We ran r2SCAN on HSE06 geometries on the carbon–carbon complex (CB–CN) in hexagonal BN (at the measured lattice, charge +1, spin 1/2, about C2v symmetry, nucleus: B with 3 N at 1.43 to 1.48 Å, 3.78 Å from the atom with the most spin, mean of 2 alike) (remark: in a test radical the isotropic part was over 25% off the all-electron value) and found that its isotropic ¹¹B hyperfine coupling constant is -4.32 MHz and its ¹¹B anisotropic hyperfine constant b (A∥ = a + 2b) is 0.56 MHz.